[PBEsol on r2SCAN+rVV10 geometries] La impurity replacing Zr at the 180° DW on (010) in the polar o-phase (Pca2_1) of ZrO₂, tetragonal mode preserved across the wall, polar layers in registry, charge state -1, defect at (0, 0, 0) in the nonpolar parent cell, one defect per 54 Å² of wall, wall motion with O remaining inside its cation tetrahedron (remark: not checked against measurements; the wall slides freely from some places; uncorrected for its images' field, which can attract the wall): barrier for the wall to step through the defect (easier direction) = 0.158 eV, barrier for the wall to step through the defect (harder direction) = 0.193 eV, highest overall climb for the wall to pass the defect (easier direction) = 0.341 eV, highest overall climb for the wall to pass the defect (harder direction) = 0.402 eV
[r2SCAN on r2SCAN+rVV10 geometries] Hf in place of Zr at the 180° domain wall on (110) in polar orthorhombic (Pca21) Hf0.5Zr0.5O2, with the tetragonal pattern reversed and the polar layers in register, cations ordered in planes that alternate along c, charge 0, defect at (0.5, 0, 0.5) of the non-polar parent's cell, one defect per 74 Å² of wall, wall moving with oxygen crossing the cation plane (remark: not checked against measurements; depends on the cell's width): barrier for the wall to step through the defect (easier direction) = 0.230 eV, barrier for the wall to step through the defect (harder direction) = 0.263 eV, highest overall climb for the wall to pass the defect (easier direction) = 0.281 eV, highest overall climb for the wall to pass the defect (harder direction) = 0.288 eV, barrier for the same area of wall without the defect = 0.262 eV
[HSE06 on r2SCAN+rVV10 geometries] proton attached to N at the 180° (21-30) domain boundary in wurtzite-type GaN, IDB* with kinks 2.5 u.c. apart, migration step = shift of the existing kinks, q = +1, A_wall = 87 Å² per defect (remark: not checked against measurements; uncorrected for its images' field, which can attract the wall): barrier for the wall to step through the defect (easier direction) = 0.799 eV, barrier for the wall to step through the defect (harder direction) = 0.803 eV, highest overall climb for the wall to pass the defect (easier direction) = 1.721 eV, highest overall climb for the wall to pass the defect (harder direction) = 1.790 eV
[PBEsol on r2SCAN+rVV10 geometries] Ta impurity replacing Hf at the 180° DW on (010) in the polar o-phase (Pca2_1) of Hf₀.₅Zr₀.₅O₂, same tetragonal pattern in both domains, no polar-layer offset, cation species alternating by plane along [001], defect charge +1, site (0, 0, 0) of the nonpolar parent cell, wall area per defect 53 Å², wall moving by the shift-inside path (O stays within its cation tetrahedron) (remark: not checked against measurements; uncorrected for its images' field, which can attract the wall): barrier for the wall to step through the defect (easier direction) = 0.277 eV, barrier for the wall to step through the defect (harder direction) = 0.325 eV, highest overall climb for the wall to pass the defect (easier direction) = 0.312 eV, highest overall climb for the wall to pass the defect (harder direction) = 0.325 eV
[HSE06 on r2SCAN+rVV10 geometries] missing Pb atom at the 180° domain boundary on (100) in tetragonal PbTiO₃, epitaxially strained to SrTiO₃ (a and b fixed), charge state q = -2, defect at fractional coordinates (0, 0, 0) of the non-polar parent cell, one defect per 65 Å² of wall, planar wall motion (remark: not checked against measurements; uncorrected for its images' field, which can attract the wall; may not be converged with the cell's length): barrier for the wall to step through the defect (easier direction) = 0.310 eV, barrier for the wall to step through the defect (harder direction) = 0.448 eV, highest overall climb for the wall to pass the defect (easier direction) = 0.617 eV, highest overall climb for the wall to pass the defect (harder direction) = 0.617 eV
[HSE06 on r2SCAN+rVV10 geometries] O-site vacancy at the (010)-plane 180° domain wall in Pca2₁ orthorhombic HfO₂, with the tetragonal pattern reversed and the polar layers in register, which is locally Pbca, charge 0, defect at (0.25, 0.75, 0.25) of the non-polar parent's cell, 3-fold O site, one defect per 53 Å² of wall, wall moving with oxygen staying in its cation tetrahedron (remark: not checked against measurements): barrier for the wall to step through the defect (easier direction) = 1.720 eV, barrier for the wall to step through the defect (harder direction) = 1.772 eV, highest overall climb for the wall to pass the defect (easier direction) = 1.945 eV, highest overall climb for the wall to pass the defect (harder direction) = 1.945 eV, barrier for the same area of wall without the defect = 1.934 eV
[r2SCAN on r2SCAN+rVV10 geometries] Zr impurity replacing Hf at the 180° DW on (010) in the polar o-phase (Pca2_1) of HfO₂, with the tetragonal pattern reversed and the polar layers in register, which is locally Pbca, charge 0, defect at (0, 0, 0) of the non-polar parent's cell, one defect per 53 Å² of wall, wall moving with oxygen staying in its cation tetrahedron (remark: not checked against measurements): barrier for the wall to step through the defect (easier direction) = 2.040 eV, barrier for the wall to step through the defect (harder direction) = 2.046 eV, highest overall climb for the wall to pass the defect (easier direction) = 2.065 eV, highest overall climb for the wall to pass the defect (harder direction) = 2.065 eV, barrier for the same area of wall without the defect = 2.063 eV
[LDA on r2SCAN+rVV10 geometries] Hf in place of Al at the 180° domain wall on (11-20) in wurtzite AlN, the armchair inversion boundary, charge +1, one defect per 107 Å² of wall, wall moving held flat (remark: not checked against measurements; uncorrected for its images' field, which can attract the wall): barrier for the wall to step through the defect (easier direction) = 1.688 eV, barrier for the wall to step through the defect (harder direction) = 1.688 eV, highest overall climb for the wall to pass the defect (easier direction) = 1.996 eV, highest overall climb for the wall to pass the defect (harder direction) = 1.996 eV
[LDA on r2SCAN+rVV10 geometries] substitutional B on the Al site at the 180° domain wall lying in the (11-20) plane of wurtzite AlN, armchair IDB with a defect of charge 0 per 107 Å² of wall, coherent flat-wall migration (remark: not checked against measurements): barrier for the wall to step through the defect (easier direction) = 1.932 eV, barrier for the wall to step through the defect (harder direction) = 1.932 eV, highest overall climb for the wall to pass the defect (easier direction) = 2.137 eV, highest overall climb for the wall to pass the defect (harder direction) = 2.137 eV, barrier for the same area of wall without the defect = 1.946 eV
[r2SCAN on r2SCAN+rVV10 geometries] Al on the Hf sublattice paired with a missing O atom at the 180° ferroelectric domain wall on (010) in polar orthorhombic (Pca2₁) Hf₀.₅Zr₀.₅O₂, Pbca-like wall with tetragonal mode reversed and polar layers in registry, layered cation order along c, q = +1, defect pair at (0, 0, 0) and (0.25, -0.25, 0.25) in the nonpolar parent cell, 3-fold coordinated O site, one pair per 53 Å² of wall, wall motion with O passing through the cation plane (remark: not checked against measurements; a lower path may be missing; uncorrected for its images' field, which can attract the wall): barrier for the wall to step through the defect (easier direction) = 0.816 eV, barrier for the wall to step through the defect (harder direction) = 0.984 eV, highest overall climb for the wall to pass the defect (easier direction) = 1.062 eV, highest overall climb for the wall to pass the defect (harder direction) = 1.063 eV
[PBEsol on r2SCAN+rVV10 geometries] Si impurity replacing Hf at the 180° DW on (110) in the polar o-phase (Pca2_1) of Hf₀.₅Zr₀.₅O₂, with the tetragonal pattern reversed and the polar layers in register, cations ordered in planes that alternate along c, charge 0, defect at (0.5, 0.5, 0) of the non-polar parent's cell, one defect per 74 Å² of wall, wall moving with oxygen crossing the cation plane (remark: not checked against measurements; depends on the cell's width; a well on the path isn't counted): barrier for the wall to step through the defect (easier direction) = 0.269 eV, barrier for the wall to step through the defect (harder direction) = 0.604 eV, highest overall climb for the wall to pass the defect (easier direction) = 0.604 eV, highest overall climb for the wall to pass the defect (harder direction) = 0.885 eV
[r2SCAN on r2SCAN+rVV10 geometries] Sr on the Hf sublattice paired with a missing O atom at the 180° ferroelectric domain wall on (010) in polar orthorhombic (Pca2₁) HfO₂, wall: locally Pbca with tetragonal pattern reversed and polar layers in register, charge: 0, defect positions: (0, 0, 0) and (0.25, -0.25, -0.25) in nonpolar parent cell, site: O (CN 3), wall area per complex: 53 Å², wall motion: O crosses cation plane (remark: not checked against measurements; the defect partly reverses its neighbours; the defect changes its form as the wall passes; a layer can be half reversed, so the wall's places are only nominal; the defect's form is only metastable; a lower path may be missing; a lower form on the path isn't counted; a well on the path isn't counted): barrier for the wall to step through the defect (easier direction) = 0.996 eV, barrier for the wall to step through the defect (harder direction) = 1.384 eV
[LDA on r2SCAN+rVV10 geometries] N impurity replacing O at the 180° DW on (100) in the polar o-phase (Pca2_1) of ZrO₂, tetragonal order parameter of equal sign on both sides, polar layers in registry, charge q = -1, defect at (0.25, 0.75, 0.25) referred to the nonpolar parent cell, O site (CN 3), 51 Å² of wall per defect, wall moves by O shifting within its tetrahedral cation cage (remark: not checked against measurements; the fixed cell favours places midway through a step; depends on the cell's width; uncorrected for its images' field, which can attract the wall): barrier for the wall to step through the defect (easier direction) = 0.066 eV, barrier for the wall to step through the defect (harder direction) = 0.218 eV, highest overall climb for the wall to pass the defect (easier direction) = 0.306 eV, highest overall climb for the wall to pass the defect (harder direction) = 0.326 eV
[r2SCAN+rVV10] Si impurity replacing Hf at the 180° DW on (010) in the polar o-phase (Pca2_1) of HfO₂, opposite tetragonal-mode signs in the two domains, no polar-layer offset (locally Pbca), q = 0, defect at nonpolar parent coordinates (0, 0, 0), 106 Å² of DW per defect, DW motion with O crossing the cation plane (remark: not checked against measurements): barrier for the wall to step through the defect (easier direction) = 1.004 eV, barrier for the wall to step through the defect (harder direction) = 1.423 eV, highest overall climb for the wall to pass the defect (easier direction) = 1.863 eV, highest overall climb for the wall to pass the defect (harder direction) = 1.870 eV, barrier for the same area of wall without the defect = 1.570 eV
[LDA on r2SCAN+rVV10 geometries] Y impurity replacing Zr at the 180° DW on (100) in the polar o-phase (Pca2_1) of ZrO₂, tetragonal mode preserved across the wall, polar layers in registry, charge state -1, defect at (0, 0, 0) in the nonpolar parent cell, one defect per 51 Å² of wall, wall motion with O remaining inside its cation tetrahedron (remark: not checked against measurements; the fixed cell favours places midway through a step; depends on the cell's width; uncorrected for its images' field, which can attract the wall): barrier for the wall to step through the defect (easier direction) = 0.050 eV, barrier for the wall to step through the defect (harder direction) = 0.052 eV, highest overall climb for the wall to pass the defect (easier direction) = 0.238 eV, highest overall climb for the wall to pass the defect (harder direction) = 0.241 eV
[LDA on r2SCAN+rVV10 geometries] Nb replacing a host Li atom at the 180° domain wall lying in the (11-20) plane of ferroelectric LiTaO₃ (R3c), Y-type wall, q = +4, defect at (0.25, 0.25, 0.25) in the rhombohedral cell of the paraelectric parent, 81 Å² of wall per defect (remark: not checked against measurements; the periodic cell distorts the wall's potential step; uncorrected for its images' field, which can attract the wall): barrier for the wall to step through the defect (easier direction) = 0.928 eV, barrier for the wall to step through the defect (harder direction) = 0.957 eV, highest overall climb for the wall to pass the defect (easier direction) = 0.958 eV, highest overall climb for the wall to pass the defect (harder direction) = 0.994 eV
[LDA on r2SCAN+rVV10 geometries] Hf replacing a host Nb atom at the 180° domain wall lying in the (11-20) plane of ferroelectric LiNbO₃ (R3c), Y-type wall, q = -1, defect at (0.5, 0.5, 0.5) in the rhombohedral cell of the paraelectric parent, 82 Å² of wall per defect (remark: not checked against measurements; uncorrected for its images' field, which can attract the wall): barrier for the wall to step through the defect (easier direction) = 0.127 eV, barrier for the wall to step through the defect (harder direction) = 0.128 eV, highest overall climb for the wall to pass the defect (easier direction) = 0.229 eV, highest overall climb for the wall to pass the defect (harder direction) = 0.233 eV
[PBEsol on r2SCAN+rVV10 geometries] Y on the Hf sublattice paired with a missing O atom at the 180° ferroelectric domain wall on (010) in polar orthorhombic (Pca2₁) HfO₂, with the tetragonal pattern reversed and the polar layers in register, which is locally Pbca, charge +1, defect at (0, 0, 0) and (0.25, -0.25, -0.25) of the non-polar parent's cell, 3-fold O site, one defect per 53 Å² of wall, wall moving with oxygen staying in its cation tetrahedron (remark: not checked against measurements; uncorrected for its images' field, which can attract the wall): barrier for the wall to step through the defect (easier direction) = 0.454 eV, barrier for the wall to step through the defect (harder direction) = 0.694 eV, highest overall climb for the wall to pass the defect (easier direction) = 2.026 eV, highest overall climb for the wall to pass the defect (harder direction) = 2.138 eV
[LDA on r2SCAN+rVV10 geometries] missing O atom at the 180° domain boundary on (100) in tetragonal BaTiO₃, epitaxially strained to SrTiO₃ (a and b fixed), charge state q = +2, defect at fractional coordinates (0.5, 0.5, 0) of the non-polar parent cell, one defect per 65 Å² of wall, planar wall motion (remark: not checked against measurements; the defect partly reverses its neighbours; uncorrected for its images' field, which can attract the wall; may not be converged with the cell's length): barrier for the wall to step through the defect (easier direction) = 0.190 eV, barrier for the wall to step through the defect (harder direction) = 0.190 eV, highest overall climb for the wall to pass the defect (easier direction) = 0.388 eV, highest overall climb for the wall to pass the defect (harder direction) = 0.390 eV
[HSE06 on r2SCAN+rVV10 geometries] Al on the Hf sublattice paired with a missing O atom at the 180° ferroelectric domain wall on (010) in polar orthorhombic (Pca2₁) HfO₂, with the tetragonal pattern reversed and the polar layers in register, which is locally Pbca, charge +1, defect at (0, 0, 0) and (0.25, -0.25, 0.25) of the non-polar parent's cell, 3-fold O site, one defect per 53 Å² of wall, wall moving with oxygen staying in its cation tetrahedron (remark: not checked against measurements; the top may be too high, as the path runs back on itself; uncorrected for its images' field, which can attract the wall): barrier for the wall to step through the defect (easier direction) = 1.160 eV, barrier for the wall to step through the defect (harder direction) = 1.301 eV, highest overall climb for the wall to pass the defect (easier direction) = 1.934 eV, highest overall climb for the wall to pass the defect (harder direction) = 2.279 eV
[LDA on r2SCAN+rVV10 geometries] La in place of Hf paired with a vacancy of O at the 180° domain wall on (010) in polar orthorhombic (Pca21) HfO2, with the tetragonal pattern reversed and the polar layers in register, which is locally Pbca, charge +1, defect at (0, 0, 0) and (0.25, -0.25, 0.25) of the non-polar parent's cell, 3-fold O site, one defect per 53 Å² of wall, wall moving with oxygen crossing the cation plane (remark: not checked against measurements; the defect's form is only metastable; uncorrected for its images' field, which can attract the wall): barrier for the wall to step through the defect (easier direction) = 0.808 eV, barrier for the wall to step through the defect (harder direction) = 0.990 eV, highest overall climb for the wall to pass the defect (easier direction) = 1.006 eV, highest overall climb for the wall to pass the defect (harder direction) = 1.071 eV
[HSE06 on r2SCAN+rVV10 geometries] O vacancy at the 180° domain wall on (10-10) in wurtzite ZnO, zigzag inversion domain boundary (IDB*), charge state q = +2, one defect per 101 Å² of wall, planar wall motion (remark: not checked against measurements; uncorrected for its images' field, which can attract the wall): barrier for the wall to step through the defect (easier direction) = 0.895 eV, barrier for the wall to step through the defect (harder direction) = 1.405 eV, highest overall climb for the wall to pass the defect (easier direction) = 1.740 eV, highest overall climb for the wall to pass the defect (harder direction) = 1.851 eV
[PBEsol on r2SCAN+rVV10 geometries] Sc-for-Al and O-for-N co-substitution pair at the (21-30) 180° domain wall of wurtzite-structure AlN, IDB* structure, kink-kink separation 2.5 cells, kink-mediated wall motion using the existing kinks, charge q = +1, defect at (0.333, 0.667, 0) + (0.333, 0.667, -0.5) in nonpolar-parent fractional coordinates, areal density 1/(82 Å²) on the wall (remark: not checked against measurements; uncorrected for its images' field, which can attract the wall): barrier for the wall to step through the defect (easier direction) = 0.540 eV, barrier for the wall to step through the defect (harder direction) = 0.698 eV, highest overall climb for the wall to pass the defect (easier direction) = 1.137 eV, highest overall climb for the wall to pass the defect (harder direction) = 1.305 eV
[r2SCAN+rVV10] Sn_Ti at the 180° domain wall parallel to (100) in the tetragonal phase of BaTiO₃, epitaxially strained to SrTiO₃ (a and b fixed), charge state q = 0, defect at fractional coordinates (0.5, 0.5, 0.5) of the non-polar parent cell, one defect per 65 Å² of wall, planar wall motion (remark: not checked against measurements; the defect partly reverses its neighbours): barrier for the wall to step through the defect (easier direction) = 0.154 eV, barrier for the wall to step through the defect (harder direction) = 0.154 eV, highest overall climb for the wall to pass the defect (easier direction) = 0.329 eV, highest overall climb for the wall to pass the defect (harder direction) = 0.329 eV